Simulation summary

r²SCAN run on non-crystalline In-Zn oxide of metal composition In:Zn = 1:2, Zn atom (bonded to 4 O and 1 H; to 4 O without the defect; 2.12 Å from the defect) at interstitial H (charge -1; as H on metal; nearest metals Zn at 1.6 Å, In at 1.9 Å, Zn at 2.1 Å, Zn at 2.6 Å and Zn at 3.2 Å) (remark: not checked against measurements; a learned potential made the glass; usually not the lowest form at this charge; without the cell's charged background, about 0.2 eV higher per unit of positive charge; with the core hole its sign may differ) finished: initial-state Zn 1s binding-energy shift (relative to its element's mean in the defect-free film) = 0.08 eV, initial-state Zn 1s binding-energy shift (relative to the same atom without the defect) = 0.04 eV
r²SCAN run on amorphous In-Zn oxide (In:Zn = 1:5), Zn atom (bonded to 4 O; 3.90 Å from the defect) at an O vacancy with one H 4.0 Å away (charge -1; as H on metal; the missing O was bonded to 4 Zn; the metals nearest to the vacant site are In at 1.9 Å, Zn at 2.0 Å, Zn at 2.0 Å, Zn at 2.0 Å and In at 3.2 Å) (remark: not checked against measurements; a learned potential made the glass; it may ionize in a larger cell; metals trap two of the electrons, and in HSE06 such forms are almost never as stable as charge +1; without the cell's charged background, about 0.2 eV higher per unit of positive charge; with the core hole its sign may differ) finished: initial-state Zn 1s binding-energy shift (relative to its element's mean in the defect-free film) = 0.02 eV, initial-state Zn 1s binding-energy shift (relative to the same atom without the defect) = -0.34 eV